{"compound": "gas-phase reaction Al(N(CH3)2)2(iPr-amd) → Al(N(CH3)2)2 + iPr-amd", "system": "iPr-amd: N,N'-diisopropylacetamidinate", "method": "PBE0-D3(BJ)", "remark": "not checked against measurements", "enthalpy of reaction at 298 K [kJ mol⁻¹]": 483.7, "reaction entropy change, ΔS_r, at 298 K and 1 bar [J/(mol K)]": 211}